Computed values

* monoclinic Ca2Cu3Si [Cm], (010) slab, Ca2Cu3Si termination above Ca2Cu3Si: r2SCAN mean in-plane tensile surface stress 1.3 N/m
* tetragonal LaAu2Si2 [I4/mmm], (103) slab, Au termination above Si: r2SCAN mean in-plane tensile surface stress 1.1 N/m
* SmCrGe3 [P63/mmc], (10-11) surface, ending in half a plane of Cr over Sm: r2SCAN mean in-plane tensile surface stress 0.7 N/m
* monoclinic NiTi4S8 [C2/m], (20-1) slab, half a plane of Ni termination above 4 S: r2SCAN mean in-plane tensile surface stress -0.7 N/m
* C14 Laves phase DyOs2, (0001) slab, half a plane of Os termination above Dy: r2SCAN mean in-plane tensile surface stress 0.3 N/m
* DyPd2Ga [Pnma], (100) surface, ending in Dy over Ga: r2SCAN mean in-plane tensile surface stress 1.5 N/m
* rhombohedral BiInS2 [R-3m], (10-11) slab, half a plane of Bi termination above S: r2SCAN+rVV10 mean in-plane tensile surface stress 0.8 N/m
* monoclinic ordered La3PSe1.5S0.5 [C2/m], (001) slab, half a plane of S termination above La: r2SCAN+rVV10 mean in-plane tensile surface stress 0.4 N/m
* CaNi2As2 [I4/mmm], (101) surface, ending in half a plane of Ca over Ni: r2SCAN mean in-plane tensile surface stress 0.7 N/m
* A15 Nb3Au, (211) slab, Nb termination above NbAu: r2SCAN mean in-plane tensile surface stress 1.6 N/m
* Po [Pm-3m], (100) surface, ending in Po over Po: r2SCAN+rVV10 mean in-plane tensile surface stress 0.4 N/m
* triclinic magnesium pyrovanadate, (010) slab, O termination above O, O and Mg2V: r2SCAN mean in-plane tensile surface stress 1.1 N/m
* tetragonal TiPd2 [I4/mmm], (101) slab, Pd termination above Ti: r2SCAN mean in-plane tensile surface stress 2.9 N/m
* Sc2SbSe [Pmmn], (001) surface, ending in Se over 2 Sc: r2SCAN mean in-plane tensile surface stress -0.1 N/m
* orthorhombic dipotassium monofluorophosphate [Pnma], (100) slab, K termination above F: r2SCAN mean in-plane tensile surface stress 0.0 N/m
* orthorhombic Ca2RhCuIn [Imm2], (110) slab, half a plane of In termination above Ca: r2SCAN mean in-plane tensile surface stress 1.2 N/m